Calculated properties

DFT-HSE06 run on quartz (SiO₂) in P3₂21, trigonal, Ga_Si-Kᵢ, energetically preferred configuration in each charge state (remark: the supercell may bias an open shell's anisotropy; depends on the cell's size; not checked against measurements) finished: lowest principal value of the elastic dipole (positive if it expands the crystal) (charge +1, Fermi level at the valence band top) = -0.6 eV, middle principal value of the elastic dipole (positive if it expands the crystal) (charge +1, Fermi level at the valence band top) = 8.8 eV, highest principal value of the elastic dipole (positive if it expands the crystal) (charge +1, Fermi level at the valence band top) = 15.4 eV
DFT (LDA) run on Mg and Si co-doped wurtzite Al₀.₇₅Sc₀.₂₅N (4.17% and 4.17% of cation sites, respectively), stress-free, single Al₃₂Sc₁₂Si₂Mg₂N₄₈ special quasirandom structure, lowest-barrier path found without constraints for polarization reversal in 48 formula units (remark: not checked against measurements) finished: switching barrier = 73.5 meV per formula unit